Calculated properties

- orthorhombic Hf<sub>3</sub>InP (Cmcm, no. 63): PBEsol density of states within about 0.4 eV of the Fermi energy 0.645 states/eV per atom
- cubic Ba<sub>4</sub>ScPb<sub>3</sub>O<sub>12</sub> (Im-3m, no. 229), point defect As<sub>Pb</sub>, 1 out of 6: r2SCAN density of states within about 0.4 eV of the Fermi energy 0.505 states/eV per atom